La3YO [Pm-3m] was studied in r²SCAN, where its D_calc equals 6.185 g/cc, its mean nearest-neighbor separation equals 2.812 Å, its cell parameter a equals 5.193 Å and its mean distance between the yttrium site and the 12 closest atoms equals 3.672 Å. Within MS0, Ca3MgAg2 [P4/mmm] is found to have a formation energy from the elements of -0.23 eV per atom. Within HSE, CdScAsSe [R3m] (at the lattice parameters of CdYAsSe) is found to have a computed minimum direct band gap of 2.483 eV. Cd4SeS2Te [Pm] was studied in PET-OMat-S+D3(BJ) (machine-learned potential), where its compression modulus equals 51 GPa. yttrium dialuminide [P6/mmm] was studied in MACE-MPA-0 (machine-learned potential), where its V/N equals 20.9 A^3/atom. Within r²SCAN, Rb2SeBr4 [I4/mmm] is found to have an εs of 6.6. Within GGA-PBEsol, CsCl-type ScZn is found to have an electron-phonon coupling strength λ of 0.326 and a mean free path of electrons at 300 K of 4.471 nm. Ca2VO3 [Immm] (-0.8% uniaxial strain along [010]) was studied in GGA-PBEsol, where its highest Γ-point phonon frequency of the simulation cell equals 501.1 cm⁻¹, its maximum site-projected spin moment equals 2.099 μ_B, its strain energy equals 0.677 meV per atom and its tension-positive uniaxial stress equals -2.330 GPa. Within GGA-PBEsol, HfPbSi2O8 [I-4m2] is found to have a Debye temperature ΘD from the average sound velocity of 512.2 K. Within rVV10, NbSnS2Se2 [P-6m2] (P = 0.5 GPa) is found to have a V/N of 22.5 A^3/atom. MnCuZn6 [P4/mmm] (-2% (001) biaxial strain) was studied in r²SCAN (remark: without LO-TO splitting), where its top zone-centre optical mode equals 223 cm⁻¹. CaInVF6 [P312] (uniaxial [0001] strain of -1.5%) was studied in GGA-PBEsol, where its V/N equals 17.3 A^3/atom. CdInSbS [R3m] was studied in GGA-PBEsol, where its V/N equals 29.8 A^3/atom. ScHfAu2 [Fm-3m] was studied in RPA@r²SCAN, where its formation energy from the elements equals -0.58 eV per atom. Within GGA-PBEsol, HgHfF6 [Fm-3m] is found to have a computed band gap Eg of 3.62 eV. Within WC, Ni4Au [C2/m] is found to have a net spin moment of 0.49 μB/atom. MgScIrRh [F-43m] was studied in PBEsol+DMFT, where its largest paramagnetic-state d-shell local moment at long times equals 0.032 μ_B, its instantaneous d-shell moment (maximum over sites) equals 1.104 μ_B and its quasi-particle mass in units of the bare band mass equals 1.037. HfIrCu4 [F-43m] was studied in GGA-PBEsol, where its formation energy from the elements equals -0.28 eV per atom. Within PBEsol0, SrCu2S2 [I4/mmm] is found to have a computed minimum direct band gap of 2.796 eV. Pb2Sn2SeTe3 [R3m] (+1% (0001) biaxial strain) was studied in PBEsol0 (remark: doubtful: the cells may differ in a second way, such as a distortion that only some of them made, so their differences needn't come from the stated change), where its computed band gap Eg equals 0.88 eV. CaAgSb [F-43m] was studied in HSE, where its electron effective mass equals 0.37 m0. BeAg2SnS4 [I-42m] was studied in HSE, where its formation energy from the elements equals -0.51 eV per atom. Within GGA-PBEsol, NbNiSi [I4/mmm] is found to have a computed band gap Eg of 0.00 eV. Within BEEF-vdW, MoSi2-type Cr2Al (remark: without LO-TO splitting) is found to have a top zone-centre optical mode of 382 cm⁻¹.